Computed values

Zr₂Ge, (101)-oriented film, about 10 Å thick, with Fe for the outermost Ge by GGA-PBEsol => ⟨dNN⟩ 2.638 Å, geometric thickness (center to center of the outermost atoms) 8.807 Å, dNN between a substituted site and the rest of the film 2.502 Å
AlCo₂Si₂ (P3̄m1) by HSE => DOS within ~0.4 eV of EF 0.244 states/eV per atom
Zn₂PdTi (F4̄3m), Ag_{Pd}, 1 in 8 by OFR2 => DOS within ~0.4 eV of EF 0.443 states/eV per atom
AlCu₃Ti₂ (Cmmm), (010) surface plane, 6.3 Å film by GGA-PBEsol => DOS within ~0.2 eV of EF 1.036 states/eV per atom, spin polarization near the Fermi level 5.01 %, maximum spin magnetic moment on a single atom 0.309 Bohr magnetons
AlAu₂Hf (Fm3̄m), Pt_{Au}, 1 in 16 by LDA (remark: doubtful) => DOS within ~0.4 eV of EF 0.285 states/eV per atom
CsRbAgSb (P21/m), Ra substituting for Rb, 1 in 8 by r²SCAN (remark: doubtful) => total magnetic moment per cell 0.248 Bohr magnetons, maximum spin magnetic moment on a single atom 0.021 Bohr magnetons
Pb₄O₂SBr₂ (C2/m), two-dimensional crystal, 2 layers by HLE16 => conduction band minimum below the vacuum level 4.0 eV
Ta₂PdTe₆ (C2/m), Pd_{Te}[0] (site 3 of 3), 27-atom cell, from the pure elements by SCAN+rVV10 (remark: doubtful: it includes the strain energy of another functional's geometry) => formation energy 1.1 eV
La3Al4 (Immm) by GGA-PBEsol => theoretical E_gap 0.0 eV
PtCoRh₂La₆ (R3), Pd_{Rh} (next to 1 Co and 6 La), 1 in 8 by OFR2 => DOS within ~0.4 eV of EF 0.762 states/eV per atom
PdFr₂H₆ (Fm3̄m), (110) surface plane, 12.8 Å film by HSE => conduction band minimum below the vacuum level 1.2 eV
CoIr₂Ru (P4/mmm), (110) surface plane, 7.5 Å film by GGA-PBEsol => workfunction 5.3 eV
Ni₂B (I4/mcm) by HSE => DOS within ~0.4 eV of EF 0.364 states/eV per atom
TiK₂O₃ (Cmcm), Hf_{Ti}, 1 in 6 by HSE (remark: doubtful: two programs disagree under PBEsol) => substitutional energy -0.1 eV
Sr2Cu3O5 (Cmmm), (100) surface, 3.9 Å film by HISS => theoretical E_gap 0.0 eV
AgCa₂ (Pnma), (110) surface plane, 3.5 Å film by HSE (remark: doubtful) => DOS within ~0.2 eV of EF 0.621 states/eV per atom